Computed values

DFT (r2SCAN) predicts that the (0001) surface of SiBr (P-3m1) has a γ_surf of 0.03 J/m². r2SCAN+rVV10 gives the tetragonal NaGaSe2 (110) surface (I4/mcm) (remark: may be polar) a γ_surf of 1.04 J/m². DFT (r2SCAN) predicts that the tetragonal TaMn2Fe6 (112) surface (I41/amd) has a γ_surf of 2.39 J/m². DFT (r2SCAN) predicts that the monoclinic Mg2Si2AsP3 (30-1) surface (C2) has a γ_surf of 0.86 J/m². DFT (r2SCAN) predicts that the tetragonal Tb2Er2Fe2NiCuC4 (001) surface (P-4m2) has a γ_surf of 2.06 J/m². DFT (r2SCAN) gives the tetragonal TlAlTe2 (101) surface (I-42d) a γ_surf of 0.23 J/m². DFT (r2SCAN) gives the trigonal MgTiWO6 (01-12) surface (P3) a γ_surf of 1.26 J/m². DFT (r2SCAN) predicts that the (011) surface of Pt2In3Al (Ibam) has a γ_surf of 1.02 J/m². r2SCAN+rVV10 gives the orthorhombic Na3LiCd2Bi2O (011) surface (Immm) (remark: perhaps lowered by a distortion) a γ_surf of 0.43 J/m². r2SCAN+rVV10 predicts that the rhombohedral Li3SrCuTe3 (11-20) surface (R3m) has a γ_surf of 0.51 J/m². r2SCAN+D4 gives the orthorhombic Li2AuBi (210) surface (Pnma) a γ_surf of 0.60 J/m². DFT (r2SCAN) predicts that the (310) surface of CaSiO3 (I4/mcm) has a γ_surf of 0.88 J/m². r2SCAN+U gives the (0001) surface of FeSc2AlO6 (P31m) (remark: may be polar) a γ_surf of 1.49 J/m². DFT (PBEsol) predicts that the trigonal ZrTi3Mn8 (01-12) surface (P3m1) (NM calculation) has a γ_surf of 3.14 J/m². DFT (r2SCAN) predicts that the hexagonal AuCrS2 (10-11) surface (P63/mmc) has a γ_surf of 0.79 J/m². r2SCAN+rVV10 gives the (110) surface of LiAuTe (F-43m) a γ_surf of 0.51 J/m². DFT (r2SCAN) gives the (213) surface of Fe4Co4C (I4/mmm) a γ_surf of 2.39 J/m². DFT (r2SCAN) gives the (20-23) surface of CaBe3O4 (P-62c) a γ_surf of 1.13 J/m². DFT (r2SCAN) gives the tetragonal RuCuZn2 (101) surface (I4/mmm) a γ_surf of 1.83 J/m². DFT (r2SCAN) gives the monoclinic Cs5Ge2TeS6 (11-2) surface (C2/m) a γ_surf of 0.10 J/m². DFT (r2SCAN) gives the (211) surface of FeGe2 (Fm-3m) a γ_surf of 0.75 J/m². DFT (PBEsol) predicts that the monoclinic WNi2B2 (001) surface (C2/m) (NM calculation) has a γ_surf of 2.35 J/m². DFT (r2SCAN) predicts that the (113) surface of RuRe2O6 (P42/mnm) has a γ_surf of 1.48 J/m². DFT (r2SCAN) predicts that the orthorhombic LiSi2N3 (110) surface (Pbcn) has a γ_surf of 1.82 J/m².